LAK on r²SCAN geometries run on InGaZnO4 (amorphous, quench rate = 270 K/ps), In atom (bonded to 6 O; 3.92 Å from the defect) at interstitial H (charge -1; as a hydroxyl; nearest metals Zn at 2.2 Å, Zn at 2.3 Å, In at 2.5 Å, In at 2.6 Å and In at 2.7 Å) (remark: such values missed their lab check, which had only other elements; a learned potential made the glass; metals trap two of the electrons, and in HSE06 such forms are almost never as stable as charge +1; includes a lasting rearrangement of the glass) finished: ¹¹⁵In NQCC (C_Q) = -173 MHz
optB86b-vdW on r²SCAN geometries run on cobalt silicide (CoSi2) (Fm-3m, cubic), Ag solute, rich limits set by the pure elements or spontaneous vacancies, ignoring other compounds (remark: the same calculation in r2SCAN missed its lab check; this route is in doubt) finished: equilibrium E_a for Co-vacancy-assisted diffusion from the ground-state site, Co-rich = 5.27 eV, activation energy for Si-vacancy-mediated diffusion at equilibrium under Co-rich conditions, referenced to the most stable site = 2.23 eV, activation energy for Co-vacancy-mediated diffusion at equilibrium under Si-rich conditions, referenced to the most stable site = 2.82 eV, equilibrium E_a for Si-vacancy-assisted diffusion from the ground-state site, Si-rich = 3.81 eV
DFT (PBEsol) run on (0001)-oriented β-Si3N4 with 6.0 NH2 and 6.0 NH surface species per nm², band of the antisymmetric N-H stretch of NH2 bonded to Si (one mode per cell) at the reacting site after the step Mo(CO)6 → Mo(CO)5* + CO, 1.5 nm² cell (remark: such values missed their lab check in r2SCAN+rVV10; the product may have lower forms) finished: wave number (harmonic) = 3489 1/cm
rev-vdW-DF2 run on the sublimation 1/2 Mo2O2Cl8(s) → MoCl4O(g), molecular crystal, space group P-1, 1 formula unit per primitive cell (remark: this method missed its lab check on differences between like compounds) finished: ΔZPE of sublimation = -2.3 kJ mol⁻¹
r²SCAN+rVV10 run on SnF4(001), reaction Sn(CH3)* + 3 F* → Sn vacancy + SnF3(CH3)(g) at a top Sn atom (originally bonded to 6 F), 1.65 nm² cell (remark: not checked against measurements) finished: E_des(etch product) = 4.70 eV
DFT (PBEsol) run on alpha-Co, substitutional In (In_Co) (remark: the same calculation in RPBE missed its lab check) finished: lowest eigenvalue of the elastic dipole tensor (positive for lattice expansion) = 12.3 eV, P_2, elastic dipole tensor eigenvalue with P_1 ≤ P_2 ≤ P_3 (positive for expansion) = 12.3 eV, elastic dipole tensor, max. principal value (> 0 for expansion) = 13.4 eV
r2SCAN meta-GGA run on monoclinic HfO2, Sr replacing Hf (Sr_Hf), net spin 2 μB at charge +2 and 1 μB at charge +1, in a metastable form at charge +2 (remark: one charge would lose its carrier to a band; depends on the cell's size; the host also self-traps holes; such barriers missed their lab check, and real ones can be far lower) finished: classical hole capture barrier at charge +1 from the configuration coordinate diagram = 0.20 eV, E_b (Marcus), hole capture, q = +1 = 0.20 eV
transition-state theory on rev-vdW-DF2//r²SCAN+rVV10 run on pristine W(110), reaction C6H6N* + H2O → aniline + OH* at a full inhibitor layer of aniline (bound by aniline → C6H6N* + ½ H2; 2.0 per nm²), 1.48 nm² cell, gas at 10 Pa (remark: r2SCAN+rVV10 missed its lab check on layers' densities and losses) finished: Arrhenius activation energy for desorption of the gaseous product at 250 °C = 2.49 eV, lg(k_des/s⁻¹) for gaseous product desorption, T = 250 °C = -3.9
PBE0-D3(BJ)//ωB97X-D3(BJ) run on gas-phase dissociative electron attachment e⁻ + Ti(OMe)4(OH2) → Ti(OMe)4⁻ + H2O (remark: not checked against measurements) finished: thermodynamic energy threshold E_thr at 0 K = -0.03 eV
r²SCAN+rVV10 run on pseudomorphic Pd on Au(111) (remark: this method missed its lab check on wetting) finished: monolayer binding energy per adatom, relative to atoms in vacuum, for the first ML (> 0 if bound) = 4.19 eV, energy per film atom to move the first monolayer from on top of the substrate to just below its top layer = -0.41 eV
RPBE//rev-vdW-DF2 run on CH3C(CH)OH(ads) on Ru(10-15) (remark: the same calculation in rev-vdW-DF2 missed its lab check) finished: E_f [CH4(g)/H2O(g)/H2(g) reference] = 3.29 eV
B2GP-PLYP-D3(BJ)//ωB97X-D3(BJ) run on gaseous GaEt3, name: triethylgallium (TEGa) finished: vertical ionization potential = 8.77 eV
transition-state theory on r²SCAN+rVV10 run on amorphous WO3 with 4.1 OH/nm² (model of the native oxide on W), reaction O-[C3H9Si]* + MoO2Cl2 → O-MoOCl2(O[C3H9Si])* at a full inhibitor layer of (dimethylamino)trimethylsilane (bound by SiMe3(NMe2) + H* → SiC3H9* + C2H7N; 2.7 per nm²), 1.46 nm² cell, gas at 10 Pa (remark: not checked against measurements; one patch of a glass that a learned potential made; with estimated vibrations) finished: log10 of the prefactor of the reaction from the adsorbed state in s⁻¹ at 400 °C = 11.8, log10 of the first-order rate constant for reaction of the adsorbed species, in s⁻¹, at 400 °C = -1.8
r²SCAN+rVV10 with PBEsol's Born charges and ε∞ run on rock-salt MgO with 8 Be for Mg in 16 formula units, lowest arrangement found, stress-free, space group P1, pseudocubic axes a ≤ b ≤ c, single domain at 0 K and fixed strain (remark: not checked against measurements; the rock-salt cell is probably only metastable; the rock-salt cell is far from its ideal form; r2SCAN+rVV10 misses the rise in permittivity seen in real (Be,Mg)O films) finished: large-signal ε_r (E ∥ a, ±1 MV/cm) = 11.6, ΔP_a at E = 1 MV/cm (stiffer polarity) = 0.90 μC/cm², stored energy density at 1 MV/cm along a (stiffer field polarity) = 0.44 J/cm³, induced polarization along the a axis at 1 MV/cm for the softer field polarity = 0.98 μC/cm², energy-storage density W at E = 1 MV/cm (E ∥ a, softer sense) = 0.51 J/cm³
HSE06-D3(BJ)//r²SCAN+rVV10 run on amorphous SiO2 with 4.1 OH/nm², reaction O-H* + Ru(EtCp)2 → O-Ru(EtCp)* + EtCpH (Ru(EtCp)2 = bis(ethylcyclopentadienyl)ruthenium) at a full inhibitor layer of butyltrihydroxysilane (bound by Si(nBu)(OH)3 + H* → SiC4H11O2* + H2O; 2.8 per nm²), less one molecule per cell,, 1.45 nm² cell (remark: not checked against measurements; an unconfirmed saddle; one patch of a glass that a learned potential made; the slab has a lower form) finished: saddle-point energy relative to the isolated reactants = 1.27 eV, reaction barrier from the adsorbed state = 2.38 eV
transition-state theory on rev-vdW-DF2//r²SCAN+rVV10 run on 4H-SiC(0001), with one H on each top Si atom, bis(cyclopentadienyl)ruthenium adsorbed, 0.98 nm² cell (remark: not checked against measurements; on the hexagonally stacked one of this polytype's two terraces) finished: base-10 logarithm of the rate constant for desorption of the intact molecule in s⁻¹ at 150 °C = 12.8
ωB97M-V/C-PCM//B3LYP-D4 run on aqueous oxidation of the Si-Si bond of SiH3-SiH3 (a cluster model of silicon) by peracetic acid, 3 further explicit waters, etchant at 1 mol/L, one-step oxidation (remark: this method missed its lab check) finished: Gibbs free energy of the reactant complex relative to the separated reactants at 25 °C = 32.4 kJ mol⁻¹, Gibbs energy of the transition state relative to the separated reactants (2 Si-O bonds form, Si-Si breaks, O-O breaks and H transfer, 25 °C) = 133.7 kJ/mol, ΔG(separated reactants → product complex) at 25 °C = -477.1 kJ mol⁻¹
ωB97X-D3(BJ) run on transition state for gas-phase ligand exchange between MoF6 and AlH3 to give MoHF5 and AlH2F, singlet path, step 1 of 2 finished: absolute value of the imaginary frequency = 178 1/cm, Hirshfeld charge of the first reactant fragment = 0.21 e
DD-RSH-CAM + a hydrogenic model with r²SCAN's band mass run on zinc blende CdS (F-43m, cubic), Sb replacing Cd (Sb_Cd) finished: (1+/0) charge transition level above the VBM = 2.65 eV, (1+/0) charge transition level below the CBM = 0.03 eV
optB88-vdW//rev-vdW-DF2 run on Hf(N(CH3)2)2* → Hf(N(CH3)2)* + N(CH3)2* on the Hf/N-terminated HfN(100) surface (remark: the same calculation in rev-vdW-DF2 missed its lab check; the program warned about an electronic state) finished: forward activation barrier from the adsorbed reactant = 1.49 eV
r²SCAN+rVV10 run on Cu2O(100) with 5.6 bridging OH per nm² (a model of copper's native oxide), full inhibitor layer of trimethoxy(propyl)silane (bound by Si(nPr)(OMe)3 + H* → SiC5H13O2* + CH4O), 1.43 nm² cell, 2.1 molecules per nm² (remark: this layer may not form) finished: vacuum-aligned highest occupied level of the slab = -3.60 eV, energy of the slab's lowest empty electronic level with the vacuum level at zero = -2.45 eV
RPBE on rescaled r²SCAN geometries run on intermetallic NiAl (Pm-3m, cubic), isolated 1.73 nm thick (111) slab, 21 atomic layers, both faces Al-terminated, 300 K, current along [1-21] (remark: not checked against measurements) finished: ballistic conductance per unit width = 16.5 G₀/nm, Sharvin conductance per unit cross section G_Sh/A = 0.724 ×10¹⁵ S/m², ballistic conductance per area normalized to the bulk value = 0.714, relative conductivity σ/σ_bulk (constant-τ approximation, same τ for both) = 0.592
r²SCAN ΔSCF on r²SCAN+rVV10 geometries run on clean (010) face of orthorhombic NiSi (Pnma, shortest axis b), C atom (bonded to N and 2 C) of intact adsorbed aniline, coverage 0.89 per nm² (remark: not checked against measurements; the thin slab distorts; the surface is metastable, as it has a lower form) finished: core-level C 1s binding-energy shift (relative to C bonded to N and 2 C in gaseous aniline, after adding the adsorbate-free surface's work function) = -0.96 eV, initial-state part of the C 1s shift (relative to C bonded to N and 2 C in gaseous aniline, after adding the adsorbate-free surface's work function) = 2.60 eV, final-state (screening) part of the C 1s shift (relative to C bonded to N and 2 C in gaseous aniline, after adding the adsorbate-free surface's work function) = -3.56 eV
HSE06 (partly with r²SCAN force constants) + T-matrix and Boltzmann transport run on wurtzite ZnO, Al replacing Zn (Al_Zn), charge +1, no free-carrier scattering, 1e20 defects/cm³ (remark: the same calculation in r2SCAN missed its lab check on dopants that give free carriers; the defect's scattering is probably a little low; the longest shear waves are probably too slow) finished: average inverse relaxation time for phonon-defect scattering at 0.5 THz = 0.017 ns⁻¹, average inverse relaxation time for phonon-defect scattering at 1 THz = 0.22 ns⁻¹
ωB97M(2)//PBE0-D3(BJ) run on the gas-phase reaction Mn(MeCp)(CO)3 + HF → MnF(CO)3 + MeCpH (remark: not checked against measurements; far from the other functionals) finished: molar enthalpy of reaction, Δ_rH_m, at 298 K = 266.5 kJ mol⁻¹
r²SCAN+rVV10 run on Sm-doped antipolar orthorhombic Pbca Hf0.5Zr0.5O2 with 6.25% Sm on the cation sites and 1.56% charge-compensating O vacancies on the O sites, stress-free, one quasi-random Hf15Zr15Sm2O63 cell (remark: not checked against measurements) finished: energy above the polar orthorhombic phase (Pca2_1) = -11.7 meV per formula unit
PBE0-D3(BJ)//ωB97X-D3(BJ) run on gaseous C2F2, name: difluoroacetylene finished: vertical ionization potential = 11.17 eV, adiabatic ionisation potential (AIP) = 10.81 eV
DFT (PBEsol) run on intermetallic Li2RhGa (F-43m, cubic), r2SCAN structure finished: average Fermi velocity = 8.23 ×10⁵ m/s
ωB97M-V/SMD//B3LYP-D4 run on hydrolytic Si–N scission by liquid H2O in a Si(NH2)2F-NHSiH3 cluster representing silicon nitride, 6 further explicit waters, in pure water, associative path (remark: this method missed its lab check) finished: Gibbs free energy of the reactant complex relative to the separated reactants at 25 °C = 17.3 kJ mol⁻¹, relative Gibbs energy of TS1 (Si-O formation, 25 °C, separated reactants taken as zero) = 41.5 kJ mol⁻¹, relative free energy ΔG of the adduct IM1 at 25 °C (separated reactants taken as zero) = 33.9 kJ mol⁻¹, second-intermediate free energy referenced to the free reactants (adduct, 25 °C) = 59.8 kJ mol⁻¹, Gibbs free energy change for forming the third intermediate (adduct) from the isolated reactants at 25 °C = -31.2 kJ mol⁻¹, ΔG_TS4 relative to the sum of the isolated reactants (H transfer, T = 25 °C) = 27.5 kJ mol⁻¹
r²SCAN + T-matrix run on zinc blende AlAs, Sn replacing Al (Sn_Al), charge +1 (remark: not checked against measurements; the defect's scattering is probably a little low; a weak resonance can come from the cell's size) finished: frequency of resonant phonon scattering = 2.1 THz
transition-state theory on rev-vdW-DF2//r²SCAN+rVV10 (no better than guessing on published processes) run on clean Cu(111) surface versus an a-SiO2 surface with 4.1 OH groups per nm², initial uptake of HfCl4 after the inhibitor hexafluoroacetylacetone (enol) (100 Pa; a full layer wherever it stays), precursor at 10 Pa (remark: this method missed its lab check on sticking probabilities; first steps on ideal surfaces, not a film's selectivity; one patch of a glass that a learned potential made; the limits are for a further step that takes 1 s or no time; the slab has a lower form; this approach missed its lab check on selectivity; uptake on Cu(111) is rough) finished: lower bound on the base-10 logarithm of the uptake rate on Cu(111) relative to SiO2 at 150 °C = -8.7, lower bound on the base-10 logarithm of the uptake rate on Cu(111) relative to SiO2 at 250 °C = -9.8, lower bound on the base-10 logarithm of the uptake rate on Cu(111) relative to SiO2 at 350 °C = -10.1, upper limit of log10 of the uptake rate on Cu(111) over that on SiO2 at 150 °C = 0.1, upper limit of log10 of the uptake rate on Cu(111) over that on SiO2 at 250 °C = 0.4, upper limit of log10 of the uptake rate on Cu(111) over that on SiO2 at 350 °C = 0.9
harmonic transition-state theory on rev-vdW-DF2 run on *SiF3I → *SiF2I + *F on t-MoSi2(112) (tetragonal phase, Si-terminated) (remark: this method missed its lab check on barriers; only an estimate, as no saddle converged) finished: log10 of the rate constant of the forward reaction in s⁻¹ at 200 °C = 4.7, log10 of the rate constant of the forward reaction in s⁻¹ at 300 °C = 6.0, log10 of the rate constant of the forward reaction in s⁻¹ at 400 °C = 6.9, log10(k_rev/s⁻¹) at 300 °C, per site at unit coverages = -3.5, log10 of the reactive uptake coefficient per gas-surface collision at T = 300 °C = -7.3